Computed values

Crystal	Case	Theory	Remark	Stable charge with the Fermi level at the CBM of 4H-SiC [e]
C vacancy (V_C) near the SiO₂/4H-SiC(11-20) interface	1-O, 3-Si bonded site in 4H-SiC, 0.8 Å from interface 2	HISS	one site in one model; shallow levels aren't counted; the defect moves or rebonds away from this site; includes a wider rearrangement of the stack	0.00